Ba2SnPbO6 (C2/m) by MACE-MPA-0 (machine-learned potential) => formation energy from the elements -2.08 eV per atom
In₄BAs₃Sb₂ (R3m, No. 160) by DFT-HSE06 (remark: doubtful: it includes the strain energy of another functional's geometry) => formation energy from the elements 0.05 eV per atom
Hf2Zr2CN3 (P3m1) by SG4 => formation energy from the elements -1.59 eV per atom
ordered In₀.₅Al₀.₅Cl₃ (C2, No. 5) by BEEF-vdW => formation energy from the elements -1.43 eV per atom
BaPtP₂ (P2/m, No. 10) by MACE-MPA-0 (machine-learned potential) => formation energy from the elements -0.91 eV per atom
V2Ru2PtAu3 (Fmmm) by SevenNet-l3i5 (machine-learned potential) => formation energy from the elements 0.07 eV per atom
ordered SnS₀.₄Se₀.₆ (Immm, No. 71) by DFT (LDA) (remark: doubtful: it includes the strain energy of another functional's geometry) => formation energy from the elements -0.47 eV per atom
Ni₅GeGa (P4/mmm, No. 123) by DFT-HSE06 => formation energy from the elements -0.15 eV per atom
Cs₂Li₂SnO₄ (C2/m, No. 12) by revTPSS (remark: doubtful: it includes the strain energy of another functional's geometry) => formation energy from the elements -1.68 eV per atom
MgAl₂Se₂S₂ (P2, No. 3) by DFT-r2SCAN => formation energy from the elements -1.27 eV per atom
TaPd (P4/mmm) by DFT-HSE06 => formation energy from the elements -0.35 eV per atom
Hf₂Sn (I4/mmm, No. 139) by DFT-r2SCAN => formation energy from the elements -0.33 eV per atom